Calculated properties

Compound	System	Functional	Remark	Result
clean Cu(111)	reaction HfCl4 → HfCl3* + Cl* at a full inhibitor layer of iodoethane (bound by EtI → C2H5* + I*; 2.7 per nm²), less one molecule per cell,, A = 1.48 nm², P = 10 Pa	transition-state theory on optB88-vdW//r2SCAN+rVV10	not checked against measurements; the product can fall back, so it assumes a further step that takes 1 s; with estimated vibrations	log10(net TOF / s⁻¹) at 150 °C, without competing reactions -2.8; log10(net TOF / s⁻¹) at 250 °C, without competing reactions -4.5; log10(net TOF / s⁻¹) at 350 °C, without competing reactions -5.7
amorphous Al2O3 film surface with an areal OH density of 7.2/nm²	reaction O-[C4H11Si]* + MoCl5 → O-MoCl4* + [C4H11Si]Cl at a full inhibitor layer of butylsilane (bound by SiH3(nBu) + H* → SiC4H11* + H2; 2.7 per nm²), A = 1.11 nm², P = 10 Pa	transition-state theory on rev-vdW-DF2//r2SCAN+rVV10	not checked against measurements; an unconfirmed saddle; one patch of a glass that a learned potential made; the separated products may be too high; the slab has a lower form; with estimated vibrations	log10(net TOF / s⁻¹) at 250 °C, without competing reactions 0.0; log10(net TOF / s⁻¹) at 400 °C, without competing reactions -0.4; log10(net TOF / s⁻¹) at 550 °C, without competing reactions -0.5
amorphous SiO2 with 4.1 × 10¹⁴ F atoms/cm²	reaction F* + SiMe3(NMe2) → NMe2* + SiMe3F (SiMe3(NMe2) = (dimethylamino)trimethylsilane), A = 1.45 nm², P = 10 Pa	transition-state theory on rev-vdW-DF2//r2SCAN+rVV10	this method missed its lab check on sticking probabilities; one patch of a glass that a learned potential made; the slab has a lower form; with estimated vibrations	log10(net TOF / s⁻¹) at 150 °C, without competing reactions -11.3; log10(net TOF / s⁻¹) at 250 °C, without competing reactions -9.8; log10(net TOF / s⁻¹) at 350 °C, without competing reactions -8.8; log10(net TOF / s⁻¹) at 450 °C, without competing reactions -8.0
amorphous HfO2 with 6.7 OH per nm²	reaction [C2H3O2]* + Hf(MeCp)2Me2 → Me* + [C2H3O2]Hf(MeCp)2Me* (Hf(MeCp)2Me2 = dimethylbis(methylcyclopentadienyl)hafnium) at a full inhibitor layer of acetic acid (bound by AcOH + OH* → C2H3O2* + H2O; 6.7 per nm²), 1.19 nm² cell, gas at 10 Pa	transition-state theory on rev-vdW-DF2//r2SCAN+rVV10	not checked against measurements; from a constrained structure, not a true saddle; one patch of a glass that a learned potential made; other bonds change too; the product can fall back, so it assumes a further step that takes 1 s; with estimated vibrations	log10(net TOF / s⁻¹) at 150 °C, without competing reactions -28.5; log10(net TOF / s⁻¹) at 250 °C, without competing reactions -26.2; log10(net TOF / s⁻¹) at 350 °C, without competing reactions -24.6
bare W(110)	reaction HfCl4 → HfCl3* + Cl* at a full inhibitor layer of benzenethiol (bound by PhSH → C6H5* + S* + ½ H2; 2.0 per nm²), less one molecule per cell,, 1.48 nm² cell, gas at 10 Pa	transition-state theory on rev-vdW-DF2//r2SCAN+rVV10	not checked against measurements; the product can fall back, so it assumes a further step that takes 1 s; with estimated vibrations	log10(net TOF / s⁻¹) at 150 °C, without competing reactions 3.5; log10(net TOF / s⁻¹) at 250 °C, without competing reactions 3.0; log10(net TOF / s⁻¹) at 350 °C, without competing reactions 2.6
amorphous Si3N4 with 4.3 NH2 and 4.3 NH per nm², carrying the product of N-H* + MoCl5 → N-MoCl4* + HCl	reaction MoCl4* + H2 → MoHCl3* + HCl, 1.16 nm² cell, gas at 10 Pa	transition-state theory on HSE06-D3(BJ)//r2SCAN+rVV10	not checked against measurements; its edge-sharing tetrahedra may be unusually reactive; one patch of a glass that a learned potential made; the adsorbed by-product has given its proton to another atom; the precursor's own reaction is doubtful; the slab has a lower form	log10(net TOF / s⁻¹) at 150 °C, without competing reactions -9.6; log10(net TOF / s⁻¹) at 250 °C, without competing reactions -7.3; log10(net TOF / s⁻¹) at 350 °C, without competing reactions -5.8; log10(net TOF / s⁻¹) at 450 °C, without competing reactions -4.7
bare TiN(100) surface	reaction [C2H6N]* + Ru(dmbd)(CO)3 → [C2H6N]Ru(dmbd)(CO)2* + CO (Ru(dmbd)(CO)3 = tricarbonyl(2,3-dimethylbutadiene)ruthenium) at a full inhibitor layer of bis(dimethylamino)dimethylsilane (bound by SiMe2(NMe2)2 → SiC4H12N* + C2H6N*; 1.1 per nm²), A = 1.78 nm², P = 10 Pa	transition-state theory on r2SCAN+rVV10	not checked against measurements; from a constrained structure, not a true saddle; its electronic state is in doubt; with estimated vibrations	log10(net TOF / s⁻¹) at 150 °C, without competing reactions -16.4; log10(net TOF / s⁻¹) at 250 °C, without competing reactions -13.9; log10(net TOF / s⁻¹) at 350 °C, without competing reactions -12.2
native oxide of Co metal (wurtzite CoO(0001) model, 5.7 bridging OH groups per nm²)	reaction HfCl4 → HfCl3* + Cl*, A = 1.40 nm², P = 10 Pa	transition-state theory on optB88-vdW//r2SCAN+rVV10	r2SCAN+rVV10 missed its lab check on sticking probabilities; includes a rearrangement of the surface; this method nearly closes the oxide's gap	log10(net TOF / s⁻¹) at 150 °C, without competing reactions 4.1; log10(net TOF / s⁻¹) at 250 °C, without competing reactions 3.8; log10(net TOF / s⁻¹) at 350 °C, without competing reactions 3.5; log10(net TOF / s⁻¹) at 450 °C, without competing reactions 3.1
clean Ru(0001)	reaction [CH3O3S]* + HfCl4 → Cl* + [CH3O3S]HfCl3* at a full inhibitor layer of methanesulfonic acid (bound by MeSO3H → CH3SO3* + ½ H2; 5.7 per nm²), less one molecule per cell,, A = 1.57 nm², P = 10 Pa	transition-state theory on optB88-vdW//r2SCAN+rVV10	not checked against measurements; from a constrained structure, not a true saddle; the product can fall back, so it assumes a further step that takes 1 s; the top may be a constrained point on the way into the layer; with estimated vibrations	log10(net TOF / s⁻¹) at 150 °C, without competing reactions -1.6; log10(net TOF / s⁻¹) at 250 °C, without competing reactions 1.1; log10(net TOF / s⁻¹) at 350 °C, without competing reactions 2.5
clean Mo(110)	reaction Hf(NMe2)4 → C8H23HfN4* + H* (by C-H scission; Hf(NMe2)4 = tetrakis(dimethylamido)hafnium) at a full inhibitor layer of aniline (bound by aniline → C6H6N* + ½ H2; 2.6 per nm²), A = 1.54 nm², P = 10 Pa	transition-state theory on r2SCAN+rVV10	not checked against measurements; a product has no bond to the surface, and might desorb; assumes that the H is carried off; with estimated vibrations	log10(net TOF / s⁻¹) at 150 °C, without competing reactions -14.2; log10(net TOF / s⁻¹) at 250 °C, without competing reactions -12.7; log10(net TOF / s⁻¹) at 350 °C, without competing reactions -11.6
2×1-reconstructed Si(100) with both atoms of each dimer terminated by one Cl apiece	reaction Cl* + MoO2Cl2 → MoO2Cl3* (bound by one of its O in the place of that Cl), A = 1.18 nm², P = 10 Pa	transition-state theory on HSE06-D3(BJ)//r2SCAN+rVV10	r2SCAN+rVV10 missed its lab check on sticking probabilities; the product can fall back, so it assumes a further step that takes 1 s; with estimated vibrations	log10(net TOF / s⁻¹) at 150 °C, without competing reactions -9.9; log10(net TOF / s⁻¹) at 250 °C, without competing reactions -10.7; log10(net TOF / s⁻¹) at 350 °C, without competing reactions -11.2; log10(net TOF / s⁻¹) at 450 °C, without competing reactions -11.6